Computed values

Compound  Symmetry  Case  Functional  Remark  Electron affinity χ [eV]
CuAu-ordered GaAlAs2  P-4m2  (112) surface, ending in GaAlAs2 over GaAlAs2, from the bulk band edges  HSE06  -  3.72
AlNaF4 (100) surface  No. 63  AlNaF4-terminated, with AlNaF4 beneath, from the bulk band edges  r²SCAN  -  0.72
EuB2H8 (010) surface  No. 60  terminated by 2 H, with Eu beneath, from the bulk band edges  r²SCAN  -  1.84
Mo2EuTlO8 (201) surface  No. 126  terminated by O (out of Mo2O2), with Tl (out of TlEu), O, half a layer of Mo2O2, O, O, Eu (out of TlEu), O, O, O, Mo2O (out of Mo2O2) and O beneath, from the bulk band edges  HSE06  -  5.34
high-temperature clinoenstatite (MgSiO3)  No. 15  (010) surface, terminated by half a layer of O, with Mg beneath, from the bulk band edges  r²SCAN  -  2.46
Li4GeO4 (110) surface  No. 63  Li-terminated, with 2 Li beneath, from the bulk band edges  HSE06  -  0.06
MgCa3Te4 (111) surface  No. 123  CaTe-terminated, with MgTe beneath, from the bulk band edges  HSE06  -  2.73
ZnLa2BaO5 (101) surface  No. 140  terminated by half a layer of O, with La beneath, from the bulk band edges  r²SCAN  -  1.68
C11H18CdO10 (101) surface  No. 2  terminated by H (out of H3O), with H2O (out of H3O) and O beneath, from the bulk band edges  r2SCAN+rVV10  -  1.46
Ba2MnS3  Pnma  (100) surface, ending in Ba over S (out of MnS), Ba, S, Mn (out of MnS) and S, from the bulk band edges  HSE06  -  0.26
SnSrGeO5 (100) surface  No. 15  O-terminated, with O and SrSnGeO beneath, from the bulk band edges  HSE06  -  3.48
Ca11Si4O18S  I4/mmm  (101) surface, ending in CaS over Ca, from the bulk band edges  HSE06  -  0.27
Ru2Ba3LiO9 (010) surface  No. 63  Ba-terminated, with half a layer of Li2O2 and 4 O beneath, from the bulk band edges  HSE06  -  4.33
stannite CdCu2SiTe4 (101) surface  No. 121  terminated by half a layer of Cd, with Te beneath, from the bulk band edges  HSE06  -  3.90
ordered Ba3.5Ca0.5IrO6 (01-12) surface  No. 155  terminated by 2 Ba (out of Ba3Ca), with O beneath, from the bulk band edges  HSE06  The ionisation energy lies outside the usual range, so it may be wrong  0.57
Ba2UO10P2 (001) surface  No. 2  P-terminated, with O beneath, from the bulk band edges  r²SCAN  -  5.47